Computed values

TaCl5 adsorbed on α-cristobalite SiO2(101) with 2.4 OSiMe3 and 2.4 OH per nm², coverage 0.61 per nm², intact by ωB97M-V//r²SCAN+rVV10 (remark: not checked against measurements; distant slab atoms move, so it may depend on the cell's size; one of several forms of this termination) -> adsorption energy (negative if bound) -1.09 eV